BrClN2Th2 (No. 11), 2 + 2 superlattice / DFT (PBEsol) (remark: doubtful) / direction-averaged hole mass mh (harmonic mean): 1.121 m₀